DFT results

| Crystal | Symmetry | Method | Result | measured |
|---|---|---|---|---|
| hexagonal Al3AgCa3Ge2 | P-62m | r2SCAN+rVV10 | mass density 4.04 g/cm3; decomposition energy (negative if stable) -32 meV atom⁻¹; cohesive energy of the solid 3.79 eV/atom; DOS(EF) 0.16 per eV per atom | - |
| hexagonal Sc3GeN2 | P63/mmc | DFT-r2SCAN | mass density 4.66 g/cm3; decomposition energy (negative if stable) 47 meV atom⁻¹; cohesive energy of the solid 5.96 eV/atom; DOS(EF) 0.18 per eV per atom | - |
| triclinic Li3Cr2P2O8F2 | P-1 | r2SCAN+U | mass density 3.25 g/cm3; decomposition energy (negative if stable) 36 meV atom⁻¹ | - |
| tetragonal Al16Fe3Y4 | P4/mmm | DFT-r2SCAN | mass density 3.87 g/cm3; decomposition energy (negative if stable) 44 meV atom⁻¹; cohesive energy of the solid 4.21 eV/atom; DOS(EF) 0.32 per eV per atom | - |
| tetragonal Rh4La2SrGe3 | P-4m2 | DFT-r2SCAN | mass density 8.13 g/cm3; decomposition energy (negative if stable) 131 meV atom⁻¹; cohesive energy of the solid 5.08 eV/atom; DOS(EF) 0.55 per eV per atom | - |
| 211 MAX phase AlTi2C | - | DFT-r2SCAN | mass density 4.03 g/cm3; decomposition energy (negative if stable) -13 meV atom⁻¹; cohesive energy of the solid 5.94 eV/atom; DOS(EF) 0.31 per eV per atom | density 4.1 g/cm³ (211 MAX phase) |
| orthorhombic MoInO4 | Cmmm | r2SCAN+rVV10 | mass density 6.37 g/cm3; decomposition energy (negative if stable) 30 meV atom⁻¹; cohesive energy of the solid 5.35 eV/atom | - |
| rhombohedral Al2CaSb2O7 | R32 | DFT-r2SCAN | mass density 4.10 g/cm3; decomposition energy (negative if stable) 54 meV atom⁻¹; cohesive energy of the solid 5.36 eV/atom | - |
| monoclinic Ga2Ag2SeS3 | C2 | DFT-r2SCAN | mass density 4.94 g/cm3; decomposition energy (negative if stable) 3 meV atom⁻¹; cohesive energy of the solid 3.46 eV/atom | - |
| TiFe6Ge6 | P6/mmm | DFT-r2SCAN | mass density 7.70 g/cm3; decomposition energy (negative if stable) 7 meV atom⁻¹; cohesive energy of the solid 4.45 eV/atom; DOS(EF) 0.16 per eV per atom | - |
| monoclinic NbTaS4 | Pm | vdW-DF3-opt2 | mass density 5.80 g/cm3; decomposition energy (negative if stable) 5 meV atom⁻¹; DOS(EF) 0.75 per eV per atom | - |
| AsTeS2 | P1 | DFT-r2SCAN | mass density 3.32 g/cm3; decomposition energy (negative if stable) 40 meV atom⁻¹; cohesive energy of the solid 2.81 eV/atom | - |